DFT results

* Sr2WO5 [C2/c], conduction electrons: HSE06 + spin-orbit coupling 600 K Seebeck coefficient when doped to 1e+18 carriers per cubic centimeter -625 μV K⁻¹, 600 K Seebeck coefficient when doped to 1e+19 carriers per cubic centimeter -428 μV K⁻¹, 600 K Seebeck coefficient when doped to 1e+20 carriers per cubic centimeter -243 μV K⁻¹, 600 K Seebeck coefficient when doped to 1e+21 carriers per cubic centimeter -114 μV K⁻¹
* ordered ZnGe0.5Si0.5N2 [I-4], conduction electrons: HSE06 + spin-orbit coupling 600 K Seebeck coefficient when doped to 1e+18 carriers per cubic centimeter -420 μV K⁻¹, 600 K Seebeck coefficient when doped to 1e+19 carriers per cubic centimeter -229 μV K⁻¹, 600 K Seebeck coefficient when doped to 1e+20 carriers per cubic centimeter -79 μV K⁻¹
* HgZnSe2 [Cm], holes: HSE06 + spin-orbit coupling 600 K Seebeck coefficient when doped to 1e+18 carriers per cubic centimeter 556 μV K⁻¹, 600 K Seebeck coefficient when doped to 1e+19 carriers per cubic centimeter 362 μV K⁻¹, 600 K Seebeck coefficient when doped to 1e+20 carriers per cubic centimeter 196 μV K⁻¹, 600 K Seebeck coefficient when doped to 1e+21 carriers per cubic centimeter 81 μV K⁻¹
* HgAsP [R3m], valence-band holes: HSE06 + spin-orbit coupling 600 K Seebeck coefficient when doped to 1e+18 carriers per cubic centimeter 583 μV K⁻¹, 600 K Seebeck coefficient when doped to 1e+19 carriers per cubic centimeter 399 μV K⁻¹, 600 K Seebeck coefficient when doped to 1e+20 carriers per cubic centimeter 203 μV K⁻¹, 600 K Seebeck coefficient when doped to 1e+21 carriers per cubic centimeter 58 μV K⁻¹
* ordered CuGa0.5Al0.5O2 [P-3m1], valence-band holes: r2SCAN + spin-orbit coupling 600 K Seebeck coefficient when doped to 1e+18 carriers per cubic centimeter 886 μV K⁻¹, 600 K Seebeck coefficient when doped to 1e+19 carriers per cubic centimeter 688 μV K⁻¹, 600 K Seebeck coefficient when doped to 1e+20 carriers per cubic centimeter 489 μV K⁻¹, 600 K Seebeck coefficient when doped to 1e+21 carriers per cubic centimeter 288 μV K⁻¹
* zinc oxysulfate [Cmcm], conduction electrons: HSE06 + spin-orbit coupling 600 K Seebeck coefficient when doped to 1e+18 carriers per cubic centimeter -482 μV K⁻¹, 600 K Seebeck coefficient when doped to 1e+19 carriers per cubic centimeter -287 μV K⁻¹, 600 K Seebeck coefficient when doped to 1e+20 carriers per cubic centimeter -116 μV K⁻¹
* lead selenide [Cmcm], conduction electrons: r2SCAN + spin-orbit coupling (remark: The undoped crystal's own electrons and holes change the coefficient by 10 μV/K or more up to 10¹⁹ per cm³ at 900 K, and the second set's often at heavier doping and lower temperature too. Those values hang on the gap, and on giving electrons and holes the same relaxation time. r2SCAN usually makes a gap too narrow. HSE06 gives these bands a gap of 0.88 eV) 600 K Seebeck coefficient when doped to 1e+18 carriers per cubic centimeter -575 μV K⁻¹, 600 K Seebeck coefficient when doped to 1e+19 carriers per cubic centimeter -386 μV K⁻¹, 600 K Seebeck coefficient when doped to 1e+20 carriers per cubic centimeter -214 μV K⁻¹, 600 K Seebeck coefficient when doped to 1e+21 carriers per cubic centimeter -82 μV K⁻¹
* TeO2 [C2/c], electrons: r2SCAN + spin-orbit coupling 600 K Seebeck coefficient when doped to 1e+18 carriers per cubic centimeter -594 μV K⁻¹, 600 K Seebeck coefficient when doped to 1e+19 carriers per cubic centimeter -397 μV K⁻¹, 600 K Seebeck coefficient when doped to 1e+20 carriers per cubic centimeter -211 μV K⁻¹, 600 K Seebeck coefficient when doped to 1e+21 carriers per cubic centimeter -92 μV K⁻¹
* ordered Ga0.75Al0.25N [Cm], valence-band holes: HSE06 + spin-orbit coupling 600 K Seebeck coefficient when doped to 1e+18 carriers per cubic centimeter 727 μV K⁻¹, 600 K Seebeck coefficient when doped to 1e+19 carriers per cubic centimeter 529 μV K⁻¹, 600 K Seebeck coefficient when doped to 1e+20 carriers per cubic centimeter 333 μV K⁻¹, 600 K Seebeck coefficient when doped to 1e+21 carriers per cubic centimeter 152 μV K⁻¹
* Cs2AgTaS4 [Fddd], conduction electrons: r2SCAN + spin-orbit coupling 600 K Seebeck coefficient when doped to 1e+18 carriers per cubic centimeter -733 μV K⁻¹, 600 K Seebeck coefficient when doped to 1e+19 carriers per cubic centimeter -535 μV K⁻¹, 600 K Seebeck coefficient when doped to 1e+20 carriers per cubic centimeter -337 μV K⁻¹, 600 K Seebeck coefficient when doped to 1e+21 carriers per cubic centimeter -146 μV K⁻¹
* Pb2(SeO4)F2 [C2/c], conduction electrons: r2SCAN + spin-orbit coupling 600 K Seebeck coefficient when doped to 1e+18 carriers per cubic centimeter -690 μV K⁻¹, 600 K Seebeck coefficient when doped to 1e+19 carriers per cubic centimeter -493 μV K⁻¹, 600 K Seebeck coefficient when doped to 1e+20 carriers per cubic centimeter -300 μV K⁻¹, 600 K Seebeck coefficient when doped to 1e+21 carriers per cubic centimeter -133 μV K⁻¹
* Cs2KRhF6 [Fm-3m], valence-band holes: r2SCAN + spin-orbit coupling (remark: The holes are so heavy that they may hop rather than move in bands, which the calculation assumes) 600 K Seebeck coefficient when doped to 1e+18 carriers per cubic centimeter 837 μV K⁻¹, 600 K Seebeck coefficient when doped to 1e+19 carriers per cubic centimeter 638 μV K⁻¹, 600 K Seebeck coefficient when doped to 1e+20 carriers per cubic centimeter 440 μV K⁻¹, 600 K Seebeck coefficient when doped to 1e+21 carriers per cubic centimeter 239 μV K⁻¹
* LiSrTa2O6(OH) [Ama2], valence-band holes: r2SCAN + spin-orbit coupling 600 K Seebeck coefficient when doped to 1e+18 carriers per cubic centimeter 779 μV K⁻¹, 600 K Seebeck coefficient when doped to 1e+19 carriers per cubic centimeter 581 μV K⁻¹, 600 K Seebeck coefficient when doped to 1e+20 carriers per cubic centimeter 385 μV K⁻¹, 600 K Seebeck coefficient when doped to 1e+21 carriers per cubic centimeter 202 μV K⁻¹
* AgRh(SO4)2 [C2/m], valence-band holes: r2SCAN + spin-orbit coupling 600 K Seebeck coefficient when doped to 1e+18 carriers per cubic centimeter 752 μV K⁻¹, 600 K Seebeck coefficient when doped to 1e+19 carriers per cubic centimeter 554 μV K⁻¹, 600 K Seebeck coefficient when doped to 1e+20 carriers per cubic centimeter 355 μV K⁻¹, 600 K Seebeck coefficient when doped to 1e+21 carriers per cubic centimeter 158 μV K⁻¹
* CsLaS2 [R-3m], conduction electrons: r2SCAN + spin-orbit coupling 600 K Seebeck coefficient when doped to 1e+18 carriers per cubic centimeter -626 μV K⁻¹, 600 K Seebeck coefficient when doped to 1e+19 carriers per cubic centimeter -428 μV K⁻¹, 600 K Seebeck coefficient when doped to 1e+20 carriers per cubic centimeter -236 μV K⁻¹, 600 K Seebeck coefficient when doped to 1e+21 carriers per cubic centimeter -81 μV K⁻¹
* Ba4ZrO6 [R-3c], electrons: r2SCAN + spin-orbit coupling (remark: The electrons are so heavy that they may hop rather than move in bands, which the calculation assumes) 600 K Seebeck coefficient when doped to 1e+18 carriers per cubic centimeter -792 μV K⁻¹, 600 K Seebeck coefficient when doped to 1e+19 carriers per cubic centimeter -594 μV K⁻¹, 600 K Seebeck coefficient when doped to 1e+20 carriers per cubic centimeter -395 μV K⁻¹, 600 K Seebeck coefficient when doped to 1e+21 carriers per cubic centimeter -192 μV K⁻¹
* InF2 [C2/c], conduction electrons: HSE06 + spin-orbit coupling 600 K Seebeck coefficient when doped to 1e+18 carriers per cubic centimeter -500 μV K⁻¹, 600 K Seebeck coefficient when doped to 1e+19 carriers per cubic centimeter -304 μV K⁻¹, 600 K Seebeck coefficient when doped to 1e+20 carriers per cubic centimeter -128 μV K⁻¹
* Ba2YGaS5 [P-1], valence-band holes: HSE06 + spin-orbit coupling 600 K Seebeck coefficient when doped to 1e+18 carriers per cubic centimeter 612 μV K⁻¹, 600 K Seebeck coefficient when doped to 1e+19 carriers per cubic centimeter 415 μV K⁻¹, 600 K Seebeck coefficient when doped to 1e+20 carriers per cubic centimeter 227 μV K⁻¹, 600 K Seebeck coefficient when doped to 1e+21 carriers per cubic centimeter 85 μV K⁻¹
* orthorhombic beryllium silicon nitride [Pna2_1], valence-band holes: HSE06 + spin-orbit coupling 600 K Seebeck coefficient when doped to 1e+18 carriers per cubic centimeter 741 μV K⁻¹, 600 K Seebeck coefficient when doped to 1e+19 carriers per cubic centimeter 543 μV K⁻¹, 600 K Seebeck coefficient when doped to 1e+20 carriers per cubic centimeter 348 μV K⁻¹, 600 K Seebeck coefficient when doped to 1e+21 carriers per cubic centimeter 169 μV K⁻¹
* Cd3ZnTe4 [P-43m], holes: HSE06 + spin-orbit coupling 600 K Seebeck coefficient when doped to 1e+18 carriers per cubic centimeter 563 μV K⁻¹, 600 K Seebeck coefficient when doped to 1e+19 carriers per cubic centimeter 366 μV K⁻¹, 600 K Seebeck coefficient when doped to 1e+20 carriers per cubic centimeter 181 μV K⁻¹, 600 K Seebeck coefficient when doped to 1e+21 carriers per cubic centimeter 61 μV K⁻¹
* lanthanum zirconate [C2/m], conduction electrons: r2SCAN + spin-orbit coupling 600 K Seebeck coefficient when doped to 1e+18 carriers per cubic centimeter -506 μV K⁻¹, 600 K Seebeck coefficient when doped to 1e+19 carriers per cubic centimeter -310 μV K⁻¹, 600 K Seebeck coefficient when doped to 1e+20 carriers per cubic centimeter -133 μV K⁻¹
* aluminum phosphate [I-4], conduction electrons: r2SCAN + spin-orbit coupling 600 K Seebeck coefficient when doped to 1e+18 carriers per cubic centimeter -509 μV K⁻¹, 600 K Seebeck coefficient when doped to 1e+19 carriers per cubic centimeter -313 μV K⁻¹, 600 K Seebeck coefficient when doped to 1e+20 carriers per cubic centimeter -135 μV K⁻¹
* InSnTe [R-3m], conduction electrons: r2SCAN + spin-orbit coupling (remark: The undoped crystal's own electrons and holes change the coefficient by 10 μV/K or more up to 10¹⁸ per cm³ at 300 K, up to 10¹⁸ at 600 K and up to 10¹⁹ at 900 K, and the second set's often at heavier doping and lower temperature too. Those values hang on the gap, and on giving electrons and holes the same relaxation time. r2SCAN usually makes a gap too narrow. HSE06 gives these bands a gap of 0.20 eV) 600 K Seebeck coefficient when doped to 1e+18 carriers per cubic centimeter -79 μV K⁻¹, 600 K Seebeck coefficient when doped to 1e+19 carriers per cubic centimeter -137 μV K⁻¹, 600 K Seebeck coefficient when doped to 1e+20 carriers per cubic centimeter -142 μV K⁻¹
* antifluorite Li2Te [Fm-3m], holes: r2SCAN + spin-orbit coupling 600 K Seebeck coefficient when doped to 1e+18 carriers per cubic centimeter 618 μV K⁻¹, 600 K Seebeck coefficient when doped to 1e+19 carriers per cubic centimeter 421 μV K⁻¹, 600 K Seebeck coefficient when doped to 1e+20 carriers per cubic centimeter 231 μV K⁻¹, 600 K Seebeck coefficient when doped to 1e+21 carriers per cubic centimeter 88 μV K⁻¹
* CuAlSiSe4 [I-4], valence-band holes: r2SCAN + spin-orbit coupling 600 K Seebeck coefficient when doped to 1e+18 carriers per cubic centimeter 811 μV K⁻¹, 600 K Seebeck coefficient when doped to 1e+19 carriers per cubic centimeter 612 μV K⁻¹, 600 K Seebeck coefficient when doped to 1e+20 carriers per cubic centimeter 414 μV K⁻¹, 600 K Seebeck coefficient when doped to 1e+21 carriers per cubic centimeter 214 μV K⁻¹
* LaSbO4 [P21/c], holes: r2SCAN + spin-orbit coupling 600 K Seebeck coefficient when doped to 1e+18 carriers per cubic centimeter 761 μV K⁻¹, 600 K Seebeck coefficient when doped to 1e+19 carriers per cubic centimeter 562 μV K⁻¹, 600 K Seebeck coefficient when doped to 1e+20 carriers per cubic centimeter 367 μV K⁻¹, 600 K Seebeck coefficient when doped to 1e+21 carriers per cubic centimeter 189 μV K⁻¹
* molybdenum difluoride dioxide [Pmc2_1], valence-band holes: HSE06 + spin-orbit coupling 600 K Seebeck coefficient when doped to 1e+18 carriers per cubic centimeter 692 μV K⁻¹, 600 K Seebeck coefficient when doped to 1e+19 carriers per cubic centimeter 494 μV K⁻¹, 600 K Seebeck coefficient when doped to 1e+20 carriers per cubic centimeter 295 μV K⁻¹, 600 K Seebeck coefficient when doped to 1e+21 carriers per cubic centimeter 101 μV K⁻¹
* RbLuSe2 [R-3m], conduction electrons: HSE06 + spin-orbit coupling 600 K Seebeck coefficient when doped to 1e+18 carriers per cubic centimeter -611 μV K⁻¹, 600 K Seebeck coefficient when doped to 1e+19 carriers per cubic centimeter -413 μV K⁻¹, 600 K Seebeck coefficient when doped to 1e+20 carriers per cubic centimeter -222 μV K⁻¹, 600 K Seebeck coefficient when doped to 1e+21 carriers per cubic centimeter -75 μV K⁻¹
* BaLa2O4 [Cmcm], electrons: HSE06 + spin-orbit coupling 600 K Seebeck coefficient when doped to 1e+18 carriers per cubic centimeter -543 μV K⁻¹, 600 K Seebeck coefficient when doped to 1e+19 carriers per cubic centimeter -346 μV K⁻¹, 600 K Seebeck coefficient when doped to 1e+20 carriers per cubic centimeter -163 μV K⁻¹, 600 K Seebeck coefficient when doped to 1e+21 carriers per cubic centimeter -47 μV K⁻¹
* CaAl2Sb2O7 [R32], holes: HSE06 + spin-orbit coupling 600 K Seebeck coefficient when doped to 1e+18 carriers per cubic centimeter 679 μV K⁻¹, 600 K Seebeck coefficient when doped to 1e+19 carriers per cubic centimeter 481 μV K⁻¹, 600 K Seebeck coefficient when doped to 1e+20 carriers per cubic centimeter 287 μV K⁻¹, 600 K Seebeck coefficient when doped to 1e+21 carriers per cubic centimeter 122 μV K⁻¹
* Bi2WO6 [Pca21], holes: r2SCAN + spin-orbit coupling 600 K Seebeck coefficient when doped to 1e+18 carriers per cubic centimeter 772 μV K⁻¹, 600 K Seebeck coefficient when doped to 1e+19 carriers per cubic centimeter 574 μV K⁻¹, 600 K Seebeck coefficient when doped to 1e+20 carriers per cubic centimeter 376 μV K⁻¹, 600 K Seebeck coefficient when doped to 1e+21 carriers per cubic centimeter 186 μV K⁻¹
* sulvanite copper niobium selenide [P-43m], valence-band holes: r2SCAN + spin-orbit coupling 600 K Seebeck coefficient when doped to 1e+18 carriers per cubic centimeter 669 μV K⁻¹, 600 K Seebeck coefficient when doped to 1e+19 carriers per cubic centimeter 471 μV K⁻¹, 600 K Seebeck coefficient when doped to 1e+20 carriers per cubic centimeter 279 μV K⁻¹, 600 K Seebeck coefficient when doped to 1e+21 carriers per cubic centimeter 119 μV K⁻¹